Calculated properties

cobalt titanium fluoride CoTiF₆ (R3̄); PBEsol+U+V; fraction of d character at the top of the valence band in PBEsol+U+V 34 %; average U value from linear response theory 8.05 eV; average metal–ligand intersite Hubbard V from linear response 1.27 eV
iron hafnium fluoride FeHfF₆ (P1̄); PBEsol+U+V; fraction of d character at the top of the valence band in PBEsol+U+V 85 %; average U value from linear response theory 7.13 eV; average metal–ligand intersite Hubbard V from linear response 1.20 eV